First-principles data

bilayer of GaSe-type GaInSe2 (Se-Ga-In-Se from the bottom) on SnSe2 in AbC AbbA stacking, anion positions in capital letters, lowest plane first, strained to remove the lattice mismatch by r2SCAN+rVV10 (remark: not checked against measurements) → valence band edge vs. the vacuum level above the top surface (at 0.25 of the way along Γ→K) -6.224 eV, layer-projected weight of the valence band maximum (VBM) on layer 1 from the bottom 15 %, layer-projected weight of the valence band maximum (VBM) on layer 2 from the bottom 85 %, energy of the conduction band bottom at M with the top-side vacuum level set to zero -5.490 eV, layer 1 contribution to the CBM (layers counted from the bottom) 96 %, layer 2 contribution to the CBM (layers counted from the bottom) 4 %